Calculated properties

compound; space group; functional; remark; energy of mixing from Nb4TaN5 and Nb4TaC5 in the Amm2 structure [meV/atom]
Nb4TaC3N2; Amm2; DFT-LDA; doubtful: it includes the strain energy of another functional's geometry; -28.43